First-principles data

[PBE] AlN2Ti (#166): volume = 9.1 Å³/atom
[r2SCAN] Co3Ge (#194): volume = 11.3 Å³/atom
[r2SCAN+U] TlMo2F7 (Fm-3m): volume = 14.2 Å³/atom
[r2SCAN] LiFeCrOsO6 (R3): volume = 10.1 Å³/atom
[r2SCAN] KO4RuSr (#129): volume = 14.0 Å³/atom
[HSEsol] CaSe2Zn (#122): volume = 25.1 Å³/atom
[r2SCAN+U] Ca2NiF7 (C2/m): volume = 13.7 Å³/atom
[r2SCAN] TlAuS2 (P21/c): volume = 25.7 Å³/atom
[r2SCAN] Eu2ReC3H (#71): volume = 13.9 Å³/atom
[r2SCAN] Cs2CaNiCl6 (P-6m2): volume = 30.0 Å³/atom
[r2SCAN] Ba5C2Mn6P6 (#139): volume = 22.8 Å³/atom
[r2SCAN] TiNiB (Pnma): volume = 10.3 Å³/atom
[r2SCAN+U] O4PbV (#88): volume = 12.5 Å³/atom
[r2SCAN+U] FeF4 (Fdd2): volume = 12.0 Å³/atom
[r2SCAN] Au4Ge4La3 (#71): volume = 22.7 Å³/atom
[PBE] AgMg2 (#189): volume = 20.0 Å³/atom